Calculated properties

Cu2Sc2Ba3O5S2 (space group I4/mmm) by DFT (LDA) => formation enthalpy -2.73 eV atom⁻¹
Zn2Ag4ScYSr2 (space group C222) by hybrid DFT (HSE06) => atomic volume 25.3 Å³/atom